DFT results

r2SCAN gives an O atom (bonded to 2 In and 1 Zn; 3.06 Å from the defect) at an O vacancy (charge +2; the missing O was bonded to 2 In, 1 Ga and 1 Zn; nearest metals Ga at 1.6 Å, Zn at 1.9 Å, In at 2.5 Å, In at 2.7 Å and In at 3.3 Å) in amorphous phase of In-Ga-Zn-O with 2:1:2 cation stoichiometry (remark: such values missed their lab check; a learned potential made the glass; includes a lasting rearrangement of the glass) a ¹⁷O quadrupole coupling C_Q (eQV_zz/h) of 5.19 MHz and an EFG tensor asymmetry of 0.74.
PBEsol on HSE06 geometries predicts that Au_{Si}–Te_{Si} in Si-I (charge +1, spin 1, about C3v symmetry, nucleus: Si with 4 Si at 2.35 to 2.36 Å, 7.71 Å from the atom with the most spin, mean of 6 alike) (remark: the ground state is unsure; the isotropic part lacks core polarization) has a ²⁹Si isotropic hyperfine coupling constant of -3.51 MHz and an axial spin-dipolar term b of the ²⁹Si A-tensor (A∥ = a_iso + 2b) of -1.15 MHz.
rev-vdW-DF2//r2SCAN+rVV10 predicts that the reaction Ti(NMe2)4 → Ti(NMe2)3* + NMe2* (dissociative adsorption) on clean (110) surface of GaAs (1.35 nm² surface cell) (remark: r2SCAN+rVV10 missed its lab check on barriers; a higher saddle may lie on the way; the saddle covers only a later part of the step; the saddle may be that of another motion) has a surface reaction barrier from the adsorbed reactant, E_act of 0.52 eV, a transition-state energy relative to the separated reactants of -0.53 eV and a ΔE‡_overall, largest rise from any state to a subsequent one of 0.52 eV.
ωB97M-V/C-PCM//B3LYP-D4 gives water attack on the Si-H bond of the Si(GeH₃)₃-H cluster (model for SiGe), aided by H₃PO₄, in aqueous solution (3 more waters included explicitly, 1 mol dm⁻³ etchant, proceeds directly with no adduct) (remark: this method missed its lab check; the change with temperature is unreliable) a log10 of the Eyring rate constant per bond (s⁻¹) at 80 °C and 1 M etchant of -12.4 and a log10 of the Eyring rate constant per bond (s⁻¹) at 160 °C and 1 M etchant of -9.7.
transition-state theory on HSE06-D3(BJ)//r2SCAN+rVV10 gives the reaction Co(CO)3(NO) → Co(CO)2(NO)* + CO (neutral ligand's displacement) on hydroxylated α-Al₂O₃ substrate, (0001) face, bridging OH site density 15.3 nm⁻² (1.37 nm² surface cell) (remark: not checked against measurements; its electronic state is in doubt) a log k (base 10, s⁻¹) referenced to the adsorbed state, T = 300 °C of 2.5 and a log k (base 10, s⁻¹) referenced to the adsorbed state, T = 400 °C of 4.1.
rev-vdW-DF2//r2SCAN+rVV10 gives the reaction NH2(g) + H* → NH3(g) (abstraction by a radical) at a surface N adatom on GaN(0001)-(2×2):H with N adatoms (1.05 nm² surface cell) (remark: not checked against measurements) an E(separated products) − E(separated reactants) of -0.10 eV.
HSE06 predicts that the point defect Ag_{Li} in ferroelectric LiNbO₃ (remark: a less sure level; less sure for a partly filled d or f shell; a charge may not be stable; the host's gap is unsure) has a (+/0) defect level above the top of the valence band of 1.76 eV and a (+/0) defect level below the bottom of the conduction band of 3.37 eV.
r2SCAN+rVV10//rev-vdW-DF2 predicts that the reaction Rh(cod)(Cp)* → Rh(cod)* + (Cp)* on Rh(211) precovered with 1.1 (Cp) per nm² (1.78 nm² cell, cod: 1,5-cyclooctadiene) (remark: the same calculation in rev-vdW-DF2 missed its lab check on clean surfaces' barriers; an adsorbate's ring lies on the surface, and has nearly left its metal; the slab's lower magnetic state isn't used) has a reaction barrier measured from the adsorbed reactant of 0.36 eV.
RPBE//rev-vdW-DF2 gives Al(C2H5)3 adsorbed on Al-terminated γ-TiAl(110) precovered with 3.7 N(CH3)2 per nm² (surface cell area 1.37 nm²) (remark: the same calculation in rev-vdW-DF2 missed its lab check on clean surfaces; it may split as it lands) an adsorption energy, with more negative values meaning stronger binding of 0.42 eV.
optB86b-vdW on r2SCAN geometries gives the point defect Rh_{C} in HfC (space group Fm3̄m, cubic) (remark: not checked against measurements) a solution energy of Rh relative to bulk Rh and diamond of 4.88 eV.
PBEsol ΔSCF on r2SCAN+rVV10 geometries gives a C atom (in CO; bonded to O, and to Ir of the surface) of the adsorbed product of the step W(CO)6 → W(CO)5* + CO* on pristine iridium (111) substrate (θ = 0.98 nm⁻²) (remark: its lab check passed, but had no case like this; the product may have lower forms) a C 1s core-level binding energy (CLBE, Fermi-level reference, aligned to one measured peak) of 286.14 eV.
r2SCAN+rVV10 predicts that the band of the O-H stretch of hydrogen-bonded OH bonded to Si (one mode per cell) at the reacting site after the step Hf-O-H* + Zr(NMe2)4 → Hf-O-Zr(NMe2)3* + HNMe2 (earlier: HfCl4 binds at O-H and loses Cl as HCl, then H2O replaces the grafted group's Cl with OH, releasing HCl (three times)) on α-cristobalite SiO₂(101) surface with 4.9 single silanol groups per nm² (cell area 1.6 nm²) (remark: such values missed their lab check in r2SCAN+rVV10; the product may have lower forms) has a harmonic vibrational frequency of 2009 cm⁻¹ and a harmonic frequency of the deuterated isotopologue (D replacing H) of 1503 cm⁻¹.
r2SCAN predicts that Cu at the Σ5 (310)[001] symmetric tilt grain boundary in bcc W (substituting on the most compressed W site, one solute atom per 0.79 nm²) (remark: this method missed its lab check) has a solute binding energy relative to a substitutional site in bulk W, negative if bound of 0.01 eV.
harmonic transition-state theory on rev-vdW-DF2 predicts that the reaction Ru(C2H5)Cp(CO)2* + O* → Ru(C2H5)Cp(CO)* + CO2* on Ru(10-15) precovered with 5.9 O per nm² (surface cell area 1.69 nm²) (remark: this method missed its lab check on clean surfaces' barriers; the layer rearranges into a higher form than its reference, and a lower one may exist; the barrier may be far too high, as the path may not begin at the reactant's lowest pose; the search may have missed a lower arrangement of the layer; the barrier may be too low, as DFT didn't follow the whole path; DFT didn't follow the whole path; may be too fast, as any rise to the separated fragments isn't counted) has a log10 of the forward rate constant in s⁻¹ at 200 °C, per site at unit coverages of -1.3, a log10 of the forward rate constant in s⁻¹ at 300 °C, per site at unit coverages of 1.2 and a log10 of the forward rate constant in s⁻¹ at 400 °C, per site at unit coverages of 2.9.
LC-ωPBE-D3(BJ)/SMD//B3LYP-D4 gives aqueous cleavage of the Ge-O bond of Ge(OH)F₂-OSiH₃ (a cluster model of SiGe's oxide) by H₂O₂ with its O-O bond intact (explicit solvation by 3 further H2O, 1 mol dm⁻³ etchant, by an associative mechanism) (remark: this method missed its lab check) a G_rel of the 4th intermediate (adduct, 25 °C, separated reactants as reference) of 23.1 kJ mol⁻¹, a Gibbs energy at 25 °C of the fifth transition state, in which the germanium–oxygen bond breaks, measured from the separate reactants of 39.7 kJ mol⁻¹ and a Gibbs free energy change from the separated reactants to the product complex at 25 °C of 26.1 kJ mol⁻¹.
RPBE on r2SCAN+rVV10 geometries predicts that a shorted capacitor of wurtzite Al0.86Sc0.14N (0001) between WSi2(110) electrodes (8 cation planes thick, ordered alloy with zigzag chains of the rarer cation, tetragonal WSi2 strained to fit the film, abrupt single-domain model) (remark: not checked against measurements; the electrode is strained by up to 7.7%; an electrode reconstructed) has a through-thickness electric field in the film (positive along P, negative against it) of 2.3 MV/cm.